r2SCAN+rVV10 shifted to the HSE06 gap predicts that Bi3GaS6 (space group Cmc2_1) has a calculated excess of the optical onset over the energy gap of 0.23 eV, a direct absorption edge (α = 10 μm⁻¹) of 2.53 eV, a direct absorption coefficient at 589 nm of 0.00 per μm and a theoretical maximum power conversion efficiency of a 0.5 μm thick solar cell from direct absorption of 13.5 %. r2SCAN shifted to the HSE06 gap gives Tl2Ca2O5 (space group Cmc2_1) a calculated excess of the optical onset over the energy gap of 0.66 eV, a direct absorption edge (α = 10 μm⁻¹) of 3.23 eV, a direct absorption coefficient at 589 nm of 0.00 per μm and a theoretical maximum power conversion efficiency of a 0.5 μm thick solar cell from direct absorption of 6.8 %.